DFT results

Crystal & Space group & Functional & Remark & Highest zone-center phonon [cm⁻¹] \\
\hline
YRu2NiGa4 & R-3m, #166 & SevenNet-l3i5 (machine-learned potential) & without LO-TO splitting & 247 \\
In2Sn & Fm-3m, #225 & DFT (PBEsol) & doubtful: differences from other cells or methods may come from unequal k-meshes, smearings or other settings; without LO-TO splitting & 106 \\
NbSi5C6 & P-4m2, #115 & PET-MAD-S 1.6 (machine-learned potential) & without LO-TO splitting & 879 \\
HgCdSTe & R3m, #160 & DFT (r2SCAN) & without LO-TO splitting & 255 \\